| compound | symmetry | system | theory | volume [Å³ per atom] |
|---|---|---|---|---|
| ScAgSe<sub>2</sub> | P-3m1, #164 | (0001) biaxial strain, ε = +0.75% | GGA-PBEsol | 21.0 |